[transition-state theory on r2SCAN+rVV10] single Cu adatom on Cu(110) under 1.5% biaxial compressive strain (remark: not checked against measurements; the prefactor is assumed, and may be tenfold off): atomic exchange rate per path, adatom with surface atom, at 25 °C = 6.5e+06 s⁻¹, atomic exchange rate per path, adatom with surface atom, at 100 °C = 8.7e+07 s⁻¹, atomic exchange rate per path, adatom with surface atom, at 250 °C = 1.7e+09 s⁻¹, atomic exchange rate per path, adatom with surface atom, at 400 °C = 8.5e+09 s⁻¹